DFT results

Task: estimate the DFT (LDA) result for Fe1 Pd2 Pt1 (No. 69) (spin polarization neglected).
Answer: near-Fermi-level density of states (DOS, window half-width ≈ 0.4 eV) 1.961 states/eV per atom

Task: estimate the GFN1-xTB (tight binding) result for Hf1 O5 Ti2 (No. 8) (biaxial ε∥ = -2.4%, (001) plane) (remark: doubtful: it relaxed to a cell whose proportions differ from the given one's by over 8%).
Answer: near-Fermi-level density of states (DOS, window half-width ≈ 0.4 eV) 0.608 states/eV per atom, strain-induced change in total energy -5.141 meV/atom and average in-plane normal stress (+ tensile, − compressive) 0.050 GPa

Q: What does DFT-PBE give for Si2CGe (P3m1)?
A: The near-Fermi-level density of states (DOS, window half-width ≈ 0.4 eV) is 0.179 states/eV per atom.

Q: What does revPBE give for Nb1 O8 Ru3 (No. 65) (uniaxial strain ∥ [100]: -4.5%, transverse dimensions constant)?
A: The near-Fermi-level density of states (DOS, window half-width ≈ 0.4 eV) is 0.547 states/eV per atom, the strain-induced change in total energy is 37.03 meV/atom and the tension-positive uniaxial stress is -24.84 GPa.

Task: estimate the DFT-PBE result for Fe2 Y1 (No. 194) (ferromagnetically ordered).
Answer: near-Fermi-level density of states (DOS, window half-width ≈ 0.4 eV) 1.047 states/eV per atom, electron spin polarization in an energy window around EF -18.88 % and largest atomic spin magnetic moment 1.752 Bohr magnetons
Experimentally, Fe2 Y1 (MgCu2 type, Fd-3m) has an ordered moment of 1.77 μB (for Fe).

Q: What does DFT-r2SCAN give for Al4 C5 Zr2 (No. 166) (biaxial ε∥ = +1.5%, (0001) plane)?
A: The near-Fermi-level density of states (DOS, window half-width ≈ 0.4 eV) is 0.151 states/eV per atom, the strain-induced change in total energy is 7.788 meV/atom and the average in-plane normal stress (+ tensile, − compressive) is 6.797 GPa.

Task: estimate the DFT-r2SCAN result for C4 Hf1 Ta2 W1 (No. 160) (biaxial ε∥ = -2%, (0001) plane).
Answer: near-Fermi-level density of states (DOS, window half-width ≈ 0.4 eV) 0.285 states/eV per atom, strain-induced change in total energy 19.12 meV/atom and average in-plane normal stress (+ tensile, − compressive) -13.82 GPa

Q: What does LAK give for Co1 O4 Ru2 (No. 227) (remark: doubtful)?
A: The near-Fermi-level density of states (DOS, window half-width ≈ 0.4 eV) is 1.166 states/eV per atom.

Q: What does TPSS give for C2 Hf1 W1 (No. 166)?
A: The near-Fermi-level density of states (DOS, window half-width ≈ 0.4 eV) is 0.280 states/eV per atom.

Q: What does DFT-PBEsol give for Fe1 Mn2 Ni12 Pt1 (No. 47) (biaxial ε∥ = -1%, (010) plane)?
A: The near-Fermi-level density of states (DOS, window half-width ≈ 0.4 eV) is 1.137 states/eV per atom, the electron spin polarization in an energy window around EF is -24.30 %, the largest atomic spin magnetic moment is 3.156 Bohr magnetons, the strain-induced change in total energy is 1.857 meV/atom and the average in-plane normal stress (+ tensile, − compressive) is -2.814 GPa.

Q: What does DFT-PBEsol give for Ga1 Mo4 Se8 (No. 216) (remark: doubtful)?
A: The near-Fermi-level density of states (DOS, window half-width ≈ 0.4 eV) is 0.378 states/eV per atom and the electron spin polarization in an energy window around EF is -20.05 %.

Q: What does DFT-r2SCAN give for Ti2NbCo8Cu (Pmm2) (+2% biaxial strain in the (001) plane, other dimensions held)?
A: The near-Fermi-level density of states (DOS, window half-width ≈ 0.4 eV) is 1.358 states/eV per atom, the strain-induced change in total energy is 14.63 meV/atom and the average in-plane normal stress (+ tensile, − compressive) is 9.594 GPa.